First-principles data

Task: estimate the rev-vdW-DF2//r²SCAN+rVV10 result for the reaction HfCp(NMe2)3 → C11H22HfN3* + H* (by C-H scission; HfCp(NMe2)3 = (cyclopentadienyl)tris(dimethylamido)hafnium) at a full inhibitor layer of pyridine (bound by pyridine → pyridine*; 2.5 per nm²) on bare Ru(0001) surface (A = 1.57 nm² per cell) (remark: not checked against measurements; an unconfirmed saddle).
Answer: ΔE‡ relative to the separated reactants 0.27 eV, E_TS − E_IS, with the adsorbed state as initial state (IS) 1.08 eV and inhibitor-induced shift in transition-state energy (inhibited minus uninhibited surface, each at its best site) 2.60 eV

Q: What does HSE06-D3(BJ)//r²SCAN+rVV10 give for the reaction Ru(tmm)(CO)3 → Ru(tmm)(CO)2* + CO (Ru(tmm)(CO)3 = tricarbonyl(trimethylenemethane)ruthenium) at a full inhibitor layer of CF3COOH (bound by CF3COOH + NH2* → C2O2F3* + NH3; 3.4 per nm²) on NH2/NH-terminated amorphous Si3N4 (4.3 NH2/nm², 4.3 NH/nm²) (A = 1.16 nm² per cell) (remark: not checked against measurements; its edge-sharing tetrahedra may be unusually reactive; one patch of a glass that a learned potential made; the slab has a lower form)?
A: The ΔE‡ relative to the separated reactants is 1.98 eV, the E_TS − E_IS, with the adsorbed state as initial state (IS) is 2.42 eV, the inhibitor-induced shift in transition-state energy (inhibited minus uninhibited surface, each at its best site) is 1.14 eV, the ΔE_rxn (separated reactants → adsorbed products) is 1.65 eV and the reaction energy from the separated reactants to the separated products is 1.77 eV.

Task: estimate the ωB97M-V//r²SCAN+rVV10 result for the reaction O-H* + HfCl4 → O-HfCl3* + HCl at a full inhibitor layer of acetic acid (bound by AcOH + OH* → C2H3O2* + H2O; 3.4 per nm²), less one molecule per cell, on amorphous SiO2 surface bearing 4.1 OH groups per nm² (A = 1.45 nm² per cell) (remark: not checked against measurements; one patch of a glass that a learned potential made; the slab has a lower form).
Answer: ΔE‡ relative to the separated reactants -0.51 eV, E_TS − E_IS, with the adsorbed state as initial state (IS) 0.83 eV, inhibitor-induced shift in transition-state energy (inhibited minus uninhibited surface, each at its best site) 0.20 eV, ΔE_rxn (separated reactants → adsorbed products) -0.86 eV and reaction energy from the separated reactants to the separated products -0.57 eV

Task: estimate the HSE06-D3(BJ)//r²SCAN+rVV10 result for the reaction SiMe2(NMe2)2 → SiMe2(NMe2)* + NMe2* (SiMe2(NMe2)2 = bis(dimethylamino)dimethylsilane) on amorphous MoO3 with 4.1 OH per nm² (a model of molybdenum's native oxide) (1.46 nm² cell) (remark: r2SCAN+rVV10 missed its lab check on barriers; a structure isn't fully relaxed; one patch of a glass that a learned potential made).
Answer: ΔE‡ relative to the separated reactants 0.31 eV

Q: What does optB88-vdW//r²SCAN+rVV10 give for the reaction [C2H3O2]* + Mo(cht)(CO)3 → [C2H3O2]Mo(cht)(CO)2* + CO (Mo(cht)(CO)3 = tricarbonyl(cycloheptatriene)molybdenum) at a full inhibitor layer of acetic acid (bound by AcOH → C2H3O2* + ½ H2; 7.4 per nm²), less one molecule per cell, on bare W(110) (1.48 nm² cell) (remark: not checked against measurements; a lower path may exist; from a constrained structure, not a true saddle)?
A: The ΔE‡ relative to the separated reactants is 1.72 eV and the E_TS − E_IS, with the adsorbed state as initial state (IS) is 2.37 eV.

Task: estimate the r²SCAN on r²SCAN+rVV10 geometries result for the reaction Si-O + H2O → Si-OH + H-O of one molecule with one Si-O bond in MgSiO3 in the amorphous state (one typical site, d(Si–O) = 1.61 Å, ∠Si–O–X = 82°, 99° and 113° to this bond, attacked Si coordination 4 O, leaving O coordination 1 Si + 3 Mg) (remark: barely checked against measurements; a learned potential made the glass; other bonds change too; probably about 0.2 eV too low, to judge by coupled cluster on molecules; the search is unsure in glasses with a metal; the attacked bond doesn't fully break).
Answer: saddle-point energy (isolated molecule + pristine glass taken as zero) 1.66 eV

Q: What does ωB97M-V//r²SCAN+rVV10 give for the reaction BuCCH → C6H9* + H* (by C-H scission; BuCCH = 1-hexyne) on amorphous Al2O3 surface bearing 7.2 OH groups per nm² (A = 1.11 nm² per cell) (remark: r2SCAN+rVV10 missed its lab check on barriers; a lower path may exist; one patch of a glass that a learned potential made; the slab has a lower form)?
A: The ΔE‡ relative to the separated reactants is 0.61 eV.

Task: estimate the rev-vdW-DF2 on r²SCAN+rVV10 geometries result for the reaction Si-CH3 + H2O → Si-OH + CH4 of one molecule with one Si-CH3 bond in organosilica glass (SiCOH) with equimolar CH3 and Si (model composition Si22C22O33H66) (arithmetic mean across 3 typical bonds) (remark: barely checked against measurements; the glass is a bond-switching model; probably about 0.2 eV too low, to judge by coupled cluster on molecules).
Answer: saddle-point energy (isolated molecule + pristine glass taken as zero) 1.79 eV and activation energy relative to the molecule's lowest-energy state next to the bond 2.02 eV

Task: estimate the rev-vdW-DF2//r²SCAN+rVV10 result for the reaction MoCl5 → MoCl5* (between the inhibitors) at a full inhibitor layer of butanal (bound by butanal → C4H7O* + ½ H2; 5.9 per nm²) on bare Mo(110) surface (A = 1.54 nm² per cell) (remark: not checked against measurements; the inhibitors move aside, over an unknown barrier; the top may be a constrained point on the way into the layer).
Answer: ΔE‡ relative to the separated reactants -0.11 eV

Task: estimate the rev-vdW-DF2//r²SCAN+rVV10 result for the reaction Ru(dmbd)(CO)3 → Ru(dmbd)(CO)2* + CO* (Ru(dmbd)(CO)3 = tricarbonyl(2,3-dimethylbutadiene)ruthenium) at a full inhibitor layer of acetic acid (bound by AcOH → C2H3O2* + ½ H2; 6.7 per nm²) on bare Cu(111) surface (A = 1.48 nm² per cell) (remark: not checked against measurements; a higher saddle may lie on the way; a surface atom is drawn up, over an unknown barrier; from a constrained structure, not a true saddle).
Answer: ΔE‡ relative to the separated reactants 1.87 eV and E_TS − E_IS, with the adsorbed state as initial state (IS) 2.24 eV

Q: What does optB88-vdW//r²SCAN+rVV10 give for the reaction O-H* + Ru(tmm)(CO)3 → O-Ru(CO)3(tmm·H)* (Ru(tmm)(CO)3 = tricarbonyl(trimethylenemethane)ruthenium) at a full inhibitor layer of bis(dimethylamino)dimethylsilane (bound by SiMe2(NMe2)2 + H* → SiC4H12N* + C2H7N; 2.0 per nm²), less one molecule per cell, on amorphous TiO2 surface bearing 4.1 OH groups per nm² (A = 1.46 nm² per cell) (remark: not checked against measurements; one patch of a glass that a learned potential made)?
A: The ΔE‡ relative to the separated reactants is 0.18 eV, the E_TS − E_IS, with the adsorbed state as initial state (IS) is 1.12 eV, the inhibitor-induced shift in transition-state energy (inhibited minus uninhibited surface, each at its best site) is 0.08 eV and the ΔE_rxn (separated reactants → adsorbed products) is -0.98 eV.

Q: What does r²SCAN+rVV10 give for the reaction O-H* + HfCp(NMe2)3 → O-Hf(C5H5)(NMe2)2* + HNMe2 (HfCp(NMe2)3 = (cyclopentadienyl)tris(dimethylamido)hafnium) on monoclinic ZrO2(-111), hydroxylated (4.5 bridging OH per nm²) (A = 1.33 nm² per cell) (remark: this method missed its lab check on barriers)?
A: The ΔE‡ relative to the separated reactants is -1.25 eV.

Task: estimate the r²SCAN+rVV10 result for the reaction Si-O + H2O → Si-OH + H-O of one molecule with one Si-O bond in ZrSiO4 in the amorphous state (at a 1.64 Å scissile bond chosen as representative, where the attacked silicon has 4 O ligands and the leaving oxygen binds 1 Si and 2 Zr at 113° and 132° to the bond) (remark: barely checked against measurements; a learned potential made the glass; other bonds change too; probably about 0.2 eV too low, to judge by coupled cluster on molecules; the search is unsure in glasses with a metal; the highest of 3 saddles; the H passes by way of another atom; a higher saddle may lie on the way).
Answer: saddle-point energy (isolated molecule + pristine glass taken as zero) 1.07 eV

Task: estimate the ωB97M-V//r²SCAN+rVV10 result for the reaction O-[C3H9Si]* + HfCp2Cl2 → O-Hf(C5H5)2Cl* + [C3H9Si]Cl (HfCp2Cl2 = dichlorobis(cyclopentadienyl)hafnium) at a full inhibitor layer of (dimethylamino)trimethylsilane (bound by SiMe3(NMe2) + H* → SiC3H9* + C2H7N; 2.5 per nm²), less one molecule per cell, on amorphous HfO2 surface bearing 6.7 OH groups per nm² (A = 1.19 nm² per cell) (remark: not checked against measurements; one patch of a glass that a learned potential made).
Answer: ΔE‡ relative to the separated reactants 1.59 eV, E_TS − E_IS, with the adsorbed state as initial state (IS) 2.84 eV, ΔE_rxn (separated reactants → adsorbed products) -0.82 eV and reaction energy from the separated reactants to the separated products -0.05 eV

Task: estimate the HSE06-D3(BJ)//r²SCAN+rVV10 result for the reaction O-[C5H13O2Si]* + HfCl4 → O-HfCl3* + [C5H13O2Si]Cl at a full inhibitor layer of trimethoxy(propyl)silane (bound by Si(nPr)(OMe)3 + H* → SiC5H13O2* + CH4O; 1.6 per nm²), less one molecule per cell, on amorphous Ta2O5 with 4.7 OH per nm² (1.27 nm² cell) (remark: not checked against measurements; one patch of a glass that a learned potential made; the slab has a lower form).
Answer: ΔE‡ relative to the separated reactants 0.55 eV, E_TS − E_IS, with the adsorbed state as initial state (IS) 2.49 eV, ΔE_rxn (separated reactants → adsorbed products) -1.06 eV and reaction energy from the separated reactants to the separated products 0.07 eV

Q: What does rev-vdW-DF2 on r²SCAN+rVV10 geometries give for the reaction Al-N + H2O → Al-OH + H-N of one molecule with one Al-N bond in Al3O3N in the amorphous state (minimum over the sampled bonds of this type) (remark: barely checked against measurements; a learned potential made the glass; probably about 0.2 eV too low, to judge by coupled cluster on molecules; the search is unsure in glasses with a metal; the molecule may have easier ways to react)?
A: The saddle-point energy (isolated molecule + pristine glass taken as zero) is 0.45 eV.